Calculated properties

When B-doped polar orthorhombic HfO2 (Pca2₁) with B on 12.5% of cation sites and charge-compensating vacancies on 3.12% of O sites (no applied stress, one SQS realization with cell contents Hf28B4O62) is calculated with r2SCAN+rVV10, the volume/cation is 33.01 Å³ and the mean polar off-site displacement of the anion sublattice from fluorite is 0.212 Å. When gaseous NiCl2(cod) (cod: 1,5-cyclooctadiene) is calculated with ωB97M-V//PBE0-D3(BJ) (remark: a ground state's spin is unsure), the spin multiplicity of the ground state is 3.